Computed values

Q: What does r2SCAN+rVV10 give for CrTaSe₅ (space group P2₁/m) (remark: the magnetic order is undecided)?
A: The magnetic moment is 0.4 μB per atom.

Task: estimate the r2SCAN0 result for Lu₈Y₇CrO₂₄ (space group P-3m1).
Answer: magnetic moment 0.1 μB per atom

Q: What does the study of a defect (r2SCAN+rVV10, against HSE06's band edges) give for H in an interstitial position in Ag₂CdSiTe₂Se₂ (space group C2)?
A: The ΔEf of the defect at midgap under optimal growth conditions for its formation is 1.62 eV.

Q: What does r²SCAN give for BaMg₂O₃ (space group Immm)?
A: The CB to CB+1 separation ΔE at the CBM k-point is 2.23 eV, the minimum VB1–VB2 splitting over states near the VBM is 0.41 eV, the hole effective mass in the lightest direction is 0.63 mₑ, the effective hole mass mh* along the direction of largest mass is 2.74 mₑ, the energy separation between the VBM and the opposite-spin valence band edge is 0.00 eV and the splitting between the top two valence bands at the VBM is 0.49 eV.

Q: What does HSE06 give for Ho₂Pt₂O₇ pyrochlore (remark: 4f levels left out)?
A: The calculated band gap Eg is 3.2 eV.

Q: What does GGA-PBEsol give for Y₃Zr₂Sb₃ (space group P6₃/mcm)?
A: The mean atomic volume is 24 Å³ per atom.

Q: What does r²SCAN give for GaOF (space group Pnma)?
A: The magnetic moment is 0.0 μB per atom.

Experimentally, ZnS (F-43m) has a density of 4.102 g/cm³ (zincblende, 298 K, given as specific gravity).
Task: estimate the optB86b-vdW result for zincblende ZnS.
Answer: calculated density 4.10 g/cm3 and energy above the convex hull of competing phases -502 meV per atom

Task: estimate the HSE06 result for olivine-type LiMgPO₄.
Answer: calculated band gap Eg 7.6 eV

Q: What does r2SCAN+rVV10 give for GaTeCl(010) (space group Pnnm)?
A: The ionization energy is 6.8 eV.

Q: What does HSE06 give for La₄Al₆O₁₅ (space group C2/c)?
A: The calculated lowest direct bandgap is 6.14 eV, the calculated density is 4.69 g/cm3 and the energy above the convex hull of competing phases is 93 meV per atom.

Q: What does r2SCAN+U give for Gd₂MoO₆ (space group C2/c)?
A: The bulk modulus B is 120 GPa.